Calculated properties

According to LDA+U, the neutral In self-interstitial (Inᵢ) in NiIn₂SnO₆ (#146) (40-site supercell) (remark: doubtful: the moment doesn't fit the electron count, so bands are partly filled on this k-mesh) has a net spin moment of the cell of 6.689 μB and a largest spin moment on one atom of 1.671 μB. According to r2SCAN, a neutral Fr vacancy (V_{Fr}) in FrHClBr (#6) (32-site supercell) has a net spin moment of the cell of 1 μB and a largest spin moment on one atom of 0.099 μB. At the PBEsol level, Ag incorporated on the Mg sublattice (Ag_{Mg}) (site 3 of 3) in Mg₅ZnO₆ (#146) (1 out of 20) shows a net spin moment of the cell of 1 μB and a largest spin moment on one atom of 0.355 μB. According to PBEsol, Pt incorporated on the Si sublattice (Pt_{Si}) in chalcopyrite magnesium silicon arsenide (1 out of 16) (remark: doubtful: the moment doesn't fit the electron count, so bands are partly filled on this k-mesh) has a net spin moment of the cell of 1.499 μB and a largest spin moment on one atom of 0.283 μB. At the PBEsol+D3(BJ) level, P incorporated on the S sublattice (P_{S}) (site 2 of 4) in KCeSiS₄ (#4) (P doping level: 12.5%) shows a net spin moment of the cell of 1 μB and a largest spin moment on one atom of 0.544 μB. According to r²SCAN+rVV10, a neutral Bi vacancy (V_{Bi}) in NiBiAsO₅ (#2) (32-site supercell) has a net spin moment of the cell of 7 μB and a largest spin moment on one atom of 1.820 μB. At the r²SCAN+D3(BJ) level, Cu incorporated on the Cd sublattice (Cu_{Cd}) (site 1 of 3) in Cd₅S₃Se₂ (#5) (1 out of 15) shows a net spin moment of the cell of 1 μB and a largest spin moment on one atom of 0.373 μB. According to rVV10, Sb incorporated on the S sublattice (Sb_{S}) (next to 2 In and 1 Sc) in ScInS₃ (#9) (1 out of 18) has a net spin moment of the cell of 1 μB and a largest spin moment on one atom of 0.307 μB.